SevenNet-l3i5 (machine-learned potential) run on ordered Cd₀.₇₅Zn₀.₂₅S₀.₇₅Se₀.₂₅ [Cm, no. 8], point defect In_Zn, sublattice concentration 1/4 finished: substitution energy = 0.3 eV
r2SCAN run on HfO₅W [Pm, no. 6], neutral point defect Va_O (site 5 of 10), 28-atom supercell (remark: doubtful: the result may have an error that comes from the set-up or the analysis) finished: mean radial displacement of the defect's first coordination shell (positive outward) = 0.669 Å